With r2SCAN+rVV10, we obtain for LuSCl (Pmmn) (orbitals: Cl Lu S) a share of Lu f at the bottom of a free layer's empty states of 0.0 %, a S s-orbital character of the CBM in the freestanding monolayer of 0.0 % and a S p-orbital character of the CBM in the freestanding monolayer of 5 %.